With DFT-r2SCAN, we obtain for HfZnN₂ (space group I4̄2d) a calculated smallest direct gap of 3.090 eV.